At the DFT (r2SCAN) level, Mg2La2Cu2Si3Ge in C2 shows a mean Cu-site bond distance (CN = 8) of 2.795 angstrom.

At the DFT (r2SCAN) level, CuInZrSe3 in P2_1/m shows a mean Cu-site bond distance (CN = 8) of 2.682 angstrom.

At the DFT (r2SCAN) level, WCu5 in C2/m shows a mean Cu-site bond distance (CN = 8) of 2.519 angstrom.